Calculations on NiTi2O5 (space group C2/c) with r2SCAN+U yield an elastic tensor component C11 of 315 GPa, an elastic tensor component C12 of 145 GPa, an elastic tensor component C13 of 149 GPa, an elastic tensor component C22 of 306 GPa, an elastic tensor component C23 of 103 GPa and an elastic tensor component C33 of 324 GPa.